At the r2SCAN meta-GGA level, Sr12Ga6Sn (Im-3) shows an electron occupation of the 5p subshell per tin atom of 4.3 and an E_F-referenced center of mass of the occupied Sn 5p partial DOS of -1.15 eV. According to r2SCAN meta-GGA, Mo2Co6P3 (Pmmn) has a ρ × λ (worst axis) of 38.0 ×10⁻¹⁶ Ω m² and a spin polarization P of the electric current of 4 %. At the r2SCAN+rVV10 level, TcOCl2 (Immm) shows a first-neighbor distance r(Tc–O) of 1.84 angstrom and a first-neighbor distance r(Tc–Cl) of 2.41 angstrom. At the r2SCAN meta-GGA level, MgPd12Au3 (P4/mmm) shows an average volume per atom of 15.4 Å³/atom. At the r2SCAN meta-GGA level, Y2MgSnC (P4/mmm) shows an avg. Im ε_inter for λ from 800 to 2500 nm of 16. According to r2SCAN meta-GGA, rhombohedral neodymium oxyfluoride (remark: 4f levels left out) has a first-order pressure coefficient of the electronic gap of 11.1 meV/GPa, a theoretical hydrostatic deformation potential of the gap (dE_g/dlnV) of -1.49 eV, a theoretical dE_g^dir/d ln V of -1.49 eV and a hydrostatic bulk modulus of 133 GPa. According to r2SCAN meta-GGA, YScPTe (R3m) has an interband imaginary permittivity ε″ at 0.5 eV of 0.00, an interband imaginary permittivity ε″ at 0.75 eV of 0.01, an interband imaginary permittivity ε″ at 1 eV of 1.3, an interband imaginary permittivity ε″ at 1.25 eV of 6.5, an interband imaginary permittivity ε″ at 1.5 eV of 9.0 and an interband imaginary permittivity ε″ at 2 eV of 11. According to r2SCAN meta-GGA, ScFe4In (F-43m) has a shear modulus of elasticity of 65.6 GPa, a modulus of elasticity of 164 GPa, a Poisson's ratio of 0.25, a calculated density of 7.16 g cm⁻³, a hydrostatic bulk modulus of 108 GPa and an elastic anisotropy index Aᵁ of 0.39. At the r2SCAN meta-GGA level, Ti2TaRh3 (P4/mmm) shows a N_3d(E_F) of Ti in states/(eV·Ti atom) of 1.51, a N_5d(E_F) of Ta in states/(eV·Ta atom) of 0.94 and a N_4d(E_F) of Rh in states/(eV·Rh atom) of 0.53. According to r2SCAN+rVV10, Lu(NH3)Cl3 (P-1) has a first-neighbor distance r(N–H) of 1.02 angstrom, a first-neighbor distance r(H–Cl) of 2.32 angstrom, a first-neighbor distance r(Lu–N) of 2.34 angstrom and a first-neighbor distance r(Lu–Cl) of 2.49 angstrom. According to r2SCAN+rVV10, CsGdTe4 (P4/nbm) has a m_n* parallel to the (001) plane of 0.54 mₑ and an electron effective mass along c of 4.7 mₑ. At the r2SCAN meta-GGA level, La2RhPd3Al4 (P-4m2) shows a C11 of 137 GPa, a C12 of 78.8 GPa, a C13 of 96.2 GPa, a C33 of 134 GPa, a C44 of 38.3 GPa and a C66 of 6.0 GPa.